DFT results

We ran rev-vdW-DF2 on the band of the antisymmetric Si-H stretch of SiH3 bonded to Si (one mode per cell) at the reacting site after the step Si2H6(g) → Si2H5* + H* (at two bonded surface atoms (bare Si and bare Si)) on otherwise hydrogen-terminated Si(110) surface (1.3 nm² per periodic cell) (remark: the product may have lower forms) and found that its average length of the bonds undergoing the stretching vibration is 1.495 angstrom. We ran r²SCAN+rVV10 on the band of the antisymmetric C-H stretch of CH3 bonded to N (the 4th highest in wavenumber of 4 such; 4 modes per cell) at the reacting site after the step Hf(NEtMe)4 → Hf(NEtMe)3* + NEtMe* on bare α-quartz SiO2(0001), closed by siloxane bridges (1.4 nm² cell) (remark: the product may have lower forms) and found that its average length of the bonds undergoing the stretching vibration is 1.100 angstrom and its longitudinal Cartesian force constant between the bonded atoms is 27.5 eV/Å².